First-principles data

| formula | symmetry | theory | remark | result |
|---|---|---|---|---|
| ReVCl6 | P-31m, No. 162 | r2SCANh | - | site magnetic moment (max.) 2.25 μB; magnetic polarization J 0.00 T; energy by which FM order is favored over the best competing order -146 meV per magnetic atom |
| Mn2VB3 | Cmcm, No. 63 | r²SCAN | - | site magnetic moment (max.) 2.35 μB; magnetic polarization J 0.92 T; unsigned degree of spin polarisation at E_F 41 % |
| VO2 (vanadium dioxide) | Pca2_1, No. 29 | r2SCAN+U | - | site magnetic moment (max.) 0.84 μB; magnetic polarization J 0.40 T |
| MnFrF3 | R-3m, No. 166 | r2SCAN+U | - | site magnetic moment (max.) 4.25 μB; magnetic polarization J 0.00 T; energy by which FM order is favored over the best competing order -15 meV per magnetic atom |
| Rb3CuF5 | P4/mbm | r²SCAN | the magnetic order is undecided | site magnetic moment (max.) 0.76 μB; magnetic polarization J 0.07 T; energy by which FM order is favored over the best competing order 0.0 meV per magnetic atom |
| MnNiSb2O8 | Imm2, No. 44 | r2SCAN+U | - | site magnetic moment (max.) 2.75 μB; magnetic polarization J 0.45 T; energy by which FM order is favored over the best competing order 2.4 meV per magnetic atom |
| Fe2O(OH)2Cl2 | C2/m | r2SCAN+rVV10 | - | site magnetic moment (max.) 3.54 μB; magnetic polarization J 0.00 T; energy by which FM order is favored over the best competing order -239.1 meV per magnetic atom |
| LiV2Br6 | P312 | r2SCAN+U | - | site magnetic moment (max.) 2.59 μB; magnetic polarization J 0.27 T; energy by which FM order is favored over the best competing order 7 meV per magnetic atom |